At the r²SCAN level, BaMg$_5$Si$_3$ (#63) shows an interband absorption onset energy of 0.50 eV, a solar absorptance α$_s$ (opaque) of 49 %, a luminous transmittance of a 10 nm thick film of 16 %, a hyperbolic window width of 0.00 eV and a mean ε2 over 800–2500 nm (interband only, no Drude term) of 6.8.

According to r2SCAN+rVV10, tin monosulfide (#38) has an interband absorption onset energy of 0.67 eV, a solar absorptance α$_s$ (opaque) of 60 %, a luminous transmittance of a 10 nm thick film of 24 %, a hyperbolic window width of 0.00 eV and a mean ε2 over 800–2500 nm (interband only, no Drude term) of 1.9.

According to r²SCAN, Sc$_2$O$_2$Te (#194) has an interband absorption onset energy of 1.24 eV, a solar absorptance α$_s$ (opaque) of 72 %, a luminous transmittance of a 10 nm thick film of 57 %, a hyperbolic window width of 0.00 eV and a mean ε2 over 800–2500 nm (interband only, no Drude term) of 0.77.

At the r²SCAN level, Ce$_2$CmO$_6$ (#164) shows an interband absorption onset energy of 0.31 eV, a solar absorptance α$_s$ (opaque) of 76 %, a luminous transmittance of a 10 nm thick film of 60 %, a hyperbolic window width of 0.13 eV and a mean ε2 over 800–2500 nm (interband only, no Drude term) of 0.66.

At the r²SCAN level, BiCuSnS$_4$ (#74) shows an interband absorption onset energy of 0.56 eV, a solar absorptance α$_s$ (opaque) of 67 %, a luminous transmittance of a 10 nm thick film of 55 %, a hyperbolic window width of 0.00 eV and a mean ε2 over 800–2500 nm (interband only, no Drude term) of 4.6.

At the r2SCAN+rVV10 level, WMoTeSeS$_2$ (#156) shows an interband absorption onset energy of 1.05 eV, a solar absorptance α$_s$ (opaque) of 61 %, a luminous transmittance of a 10 nm thick film of 35 %, a hyperbolic window width of 0.00 eV and a mean ε2 over 800–2500 nm (interband only, no Drude term) of 1.9.

According to r²SCAN, BaTiSeS2 (C2221) has an interband absorption onset energy of 0.50 eV, a solar absorptance α$_s$ (opaque) of 69 %, a luminous transmittance of a 10 nm thick film of 48 %, a hyperbolic window width of 0.00 eV and a mean ε2 over 800–2500 nm (interband only, no Drude term) of 5.0.

According to r2SCAN+rVV10, Ba$_2$AuP$_2$ (#12) has an interband absorption onset energy of 0.31 eV, a solar absorptance α$_s$ (opaque) of 62 %, a luminous transmittance of a 10 nm thick film of 37 %, a hyperbolic window width of 0.00 eV and a mean ε2 over 800–2500 nm (interband only, no Drude term) of 5.1.

According to r2SCAN+rVV10, VMoS$_4$ (#187) has an interband absorption onset energy of 0.77 eV, a solar absorptance α$_s$ (opaque) of 63 %, a luminous transmittance of a 10 nm thick film of 34 %, a hyperbolic window width of 0.00 eV and a mean ε2 over 800–2500 nm (interband only, no Drude term) of 1.9.

According to r²SCAN, Rh$_2$WO$_6$ (#136) has an interband absorption onset energy of 1.22 eV, a solar absorptance α$_s$ (opaque) of 64 %, a luminous transmittance of a 10 nm thick film of 33 %, a hyperbolic window width of 0.00 eV and a mean ε2 over 800–2500 nm (interband only, no Drude term) of 1.0.

At the r2SCAN+rVV10 level, CuAsSe$_2$ (#8) shows an interband absorption onset energy of 0.44 eV, a solar absorptance α$_s$ (opaque) of 65 %, a luminous transmittance of a 10 nm thick film of 38 %, a hyperbolic window width of 0.00 eV and a mean ε2 over 800–2500 nm (interband only, no Drude term) of 4.5.

According to r²SCAN, YTaN$_2$ (#194) has an interband absorption onset energy of 0.80 eV, a solar absorptance α$_s$ (opaque) of 53 %, a luminous transmittance of a 10 nm thick film of 23 %, a hyperbolic window width of 0.00 eV and a mean ε2 over 800–2500 nm (interband only, no Drude term) of 5.3.